A Ga atom (bonded to 4 O; 3.28 Å from the defect) at interstitial H (charge +1; as a hydroxyl; nearest metals Ga at 2.2 Å, Ga at 2.5 Å, In at 2.6 Å, Ga at 2.8 Å and Ga at 3.0 Å) in amorphous ternary oxide containing indium and gallium in a mole ratio of 1 to 5 was studied in r2SCAN meta-GGA (remark: not checked against measurements; a learned potential made the glass; without the cell's charged background, about 0.2 eV higher per unit of positive charge; with the core hole its sign may differ), where its ΔE_B(Ga 1s, initial state) with respect to the pristine-film Ga average equals 0.50 eV and its initial-state Ga 1s core-level shift (CLS) from the same atom's binding energy in the pristine structure equals 0.11 eV.
a single Al adatom on Cu(100) under 3% of biaxial tension was studied in r2SCAN+rVV10, where its nearest-neighbor Cu distance at the lowest-energy site equals 2.41 Å, its height above the topmost atom of the clean surface at the most stable adsorption site equals 1.53 Å, its Bader charge at the most stable site equals 0.97 e and its absolute Hirshfeld spin moment of the adatom at its most stable site equals 0.00 Bohr magnetons.
Within r2SCAN meta-GGA, H diffusion along the Σ9 (221)[1-10] symmetric tilt grain boundary in fcc Ir (remark: this method missed its lab check) is found to have a sum of migration energy along [1-10] and any defect formation energy of 0.20 eV, a sum of migration energy along [11-4] and any defect formation energy of 0.94 eV, a minimum activation energy over directions, referenced to bulk diffusion of -0.11 eV and a difference between grain-boundary and bulk activation energies plus segregation energy (lowest-barrier direction) of -0.98 eV.
Within r2SCAN molecular dynamics, one impact of a neutral 25 eV Ar atom on rearranged amorphous SiO2 with F (incident along the normal, aimed at a point 0.1 Å from the highest atom, which is F, on a line that passes 0.10 Å from F 0.8 Å above the top and 1.02 Å from Si 0.4 Å below the top, slab at 0 K) (remark: one trajectory, not a mean; a learned potential made the glass) is found to have a shortest distance reached between the projectile and any fluorine atom of 1.54 Å, a shortest distance reached between the projectile and any oxygen atom of 2.68 Å and a shortest distance reached between the projectile and any silicon atom of 2.68 Å.